We ran ωB97X-D3(BJ) on the reactant complex of the gas-phase ligand exchange Ni(acac)2 + AlI3 → Ni(acac)I + Al(acac)I2 (triplet; acac: acetylacetonate) and found that its C–Al bond length (additional bond between the reactants) is 2.07 Å, its C-Al Mayer bond order (extra bond between the reactants) is 0.66, its total Hirshfeld charge of the reactant 1 fragment is 0.17 e and its net unpaired spin population on the atoms from the first reactant is 1.93.